Computed values

At the PBEsol+DMFT at 600 K, paramagnetic level, RuBaKO4 (space group C2/m, No. 12) (double counting: following, kelvin: 600) shows a DMFT bandgap Eg in the PM phase of 0.0 eV, a largest long-lived local moment of the paramagnet along a single axis from dynamical mean-field theory of 1.9 μB and a maximum root-mean-square z component of the instantaneous local moment in DMFT of 2.32 μB.